Computed values

At the GGA-PBEsol level, ZnIn2S2Te2 [P1] (remark: doubtful) shows an ε$_{s}$ of 12.3.

According to r²SCAN+D3(BJ)-ATM, O$_{3}$PSc [R3m, No. 160] has an ε$_{s}$ of 8.6.

According to GGA-PBEsol, AlScN2 [C2/m] (+1.5% biaxial strain in the (100) plane) has an ε$_{s}$ of 53.1.

According to LDA, Mg4As2O [I4/mmm] has an ε$_{s}$ of 28.5.

At the GGA-PBEsol level, beta-Ga$_{2}$O$_{3}$ shows an ε$_{s}$ of 11.9. In experiments on it, the static permittivity is 10 (approximate).

At the GGA-PBEsol level, BrHSTl$_{2}$ [P2$_{1}$/m, No. 11] (+2% uniaxial deformation along [100], cell otherwise fixed) shows an ε$_{s}$ of 30.9.

According to r²SCAN, Cu$_{2}$LaLuO$_{2}$Se$_{2}$ [P4mm, No. 99] (+1% biaxial strain parallel to (100)) has an ε$_{s}$ of 22.6.

According to GGA-PBEsol, CdMgSeTe$_{3}$Zn$_{2}$ [Cm, No. 8] (remark: doubtful) has an ε$_{s}$ of 10.6.